1. hexagonal calcium hafnium nitride CaHf3N4(0001) (P6_3/mmc): RPBE O adsorption energy (RPBE) -1.56 eV
2. monoclinic palladium telluride Pd5Te (C2/m): RPBE (remark: +1.44 eV on another face) O adsorption energy (RPBE) 1.696 eV